Calculated properties

Crystal  Symmetry  Method  Remark  Alloy formation enthalpy from the P42/mcm parent compounds Cs2Ag2TiTe4 and K2Ag2TiTe4 [meV atom⁻¹]
orthorhombic Ti2Ag4K3CsTe8  Amm2  PBEsol  -  2.042
orthorhombic Ti2Ag4KCs3Te8  Amm2  PBEsol  -  1.850
orthorhombic TiAg2KCsTe4  Pma2  SCAN  doubtful: it includes the strain energy of another functional's geometry  5.408